First-principles data

Si–Si bond scission by aqueous OH⁻ in Si(OH)3-Si(GeH3)3 (SiGe cluster model), 1 M etchant, 3 more waters treated explicitly, associative channel | ωB97M-V/SMD//B3LYP-D4 (remark: this method missed its lab check) | ΔE_elec of the product complex vs. separated reactants -179.0 kJ mol⁻¹
NH3-promoted aqueous Ge-Ge hydrolysis in germanium modeled as the GeH2(OH)-GeH3 cluster, 1 M etchant, 3 more waters treated explicitly, associative channel | ωB97M-V/SMD//B3LYP-D4 (remark: this method missed its lab check) | ΔE_elec of the product complex vs. separated reactants -31.1 kJ mol⁻¹
the aqueous cleavage of the Si-N bond of SiF3-N(SiH3)2 (a cluster model of silicon nitride) by H3PO4, 4 further explicit waters, etchant at 1 mol/L, associative path | ωB97M-V/SMD//B3LYP-D4 (remark: this method missed its lab check) | ΔE_elec of the product complex vs. separated reactants -78.7 kJ mol⁻¹
aqueous Si(OH)3-N(CH3)SiH3 + OH⁻ reaction (Si–N cleavage, SiCN cluster model), 1 M etchant, 3 more waters treated explicitly, associative channel | ωB97M-V/SMD//B3LYP-D4 (remark: this method missed its lab check) | ΔE_elec of the product complex vs. separated reactants -115.5 kJ mol⁻¹
wet-etch step in which H3PO4 in water breaks the Si-O bond of the SiO2 cluster model Si(OH)3-OSiH3, +1 explicit H2O, [etchant] = 1 M, associative route | ωB97M-V/SMD//B3LYP-D4 (remark: this method missed its lab check) | ΔE_elec of the product complex vs. separated reactants -40.1 kJ mol⁻¹
Si–Si bond rupture in aqueous medium with F⁻ as the etching species (silicon represented by the cluster SiH(SiH3)2–SiH3), 1 M etchant, 2 more waters treated explicitly, associative channel | ωB97M-V/SMD//B3LYP-D4 (remark: this method missed its lab check) | ΔE_elec of the product complex vs. separated reactants -78.8 kJ mol⁻¹
wet-etch step in which HF in water breaks the Si-Ge bond of the SiGe cluster model SiF3-Ge(GeH3)3, 1 M etchant, 3 more waters treated explicitly, associative channel | ωB97M-V/SMD//B3LYP-D4 (remark: this method missed its lab check) | ΔE_elec of the product complex vs. separated reactants -131.5 kJ mol⁻¹
wet-etch step in which H3PO4 in water breaks the Ga-P bond of the GaP cluster model Ga(OH)2(H2O)-PH2, with 4 extra explicit water molecules and 1 M etchant, route where the new group first attaches to the metal | ωB97M-V/SMD//B3LYP-D4 (remark: this method missed its lab check; includes the metal's uptake of water; the metal may hold too few waters) | ΔE_elec of the product complex vs. separated reactants -95.9 kJ mol⁻¹